DFT results

When CCaFKO3 (P-6m2) is calculated with HSE06, the theoretical band gap Eg is 6.1 eV. When the (001) facet of rock salt InN (Fm-3m) (film thickness 7.0 Å) is calculated with WC (remark: doubtful), the density of states N(E) averaged over approximately EF ± 0.2 eV is 0.126 states/eV per atom. When the (10-10) surface of CoFe (R-3m) (4.3 Å film) is calculated with PBE, the electron work function is 4.2 eV. When an isolated sheet of I3In2Tl is calculated with r2SCAN, the ionisation energy is 5.1 eV. When a Co-for-Fe substitution (CoFe) (site 3 of 3) in Fe3InO6 (R3) (1/12 substitution) is calculated with PBEsol (remark: doubtful), the ΔE_sub is 0.7 eV. We ran optB86b-vdW on an isolated sheet of BN (P-6m2) (3 layers thick) and found that its electron affinity is 1.5 eV. As measured, BN (cubic, F-43m) has an electron affinity of -0.3 eV. We ran rVV10 on 2H-Te2W (P63/mmc) (remark: doubtful) and found that its direction-averaged hole mass mh (harmonic mean) is 1.248 m0. We ran r2SCAN on HfZr3O8 (P1) and found that its CBM effective mass is 1.46 m0.